DFT results

compound & space group & system & theory & unit cell dimension a [Å] & unit-cell parameter c [Å] & mean dopant-site bond length (CN = 4) [Å] & relative change in volume per atom [%] \\
\hline
Al₃GaZn₂O₈ & R3̄m & nitrogen-on-oxygen substitution (N_O) (next to 2 Al, 1 Ga and 1 Zn), 1/16 substitution & GGA-PBEsol & 5.747 & 14.33 & 1.947 & 0.472 \\